Crystal	Case	Method	Hf-N distance to the leaving ligand in the reactant [Å]	Total Wiberg-Mayer bond order to the leaving ligand	Relaxed force constant of the bond that breaks [N/m]	Bader charge on the leaving ligand in the reactant [e]	Electronic dissociation energy to unrelaxed fragments [kJ/mol]
gas-phase reaction Hf(NHtBu)4 → Hf(NHtBu)3 + NHtBu	-	PBE0-D3(BJ)	2.042	0.98	288	-0.62	441
the gas-phase reaction HfF4(NMe3) → HfF4 + NMe3	-	PBE0-D3(BJ)	2.432	0.28	87	0.10	148
the gas-phase reaction Hf(NMe2)3(NEtMe) → Hf(NMe2)2(NEtMe) + NMe2	-	PBE0-D3(BJ)	2.042	0.93	287	-0.62	404
gas-phase reaction HfF4(py) → HfF4 + pyridine	py: pyridine	PBE0-D3(BJ)	2.411	0.31	91	0.09	140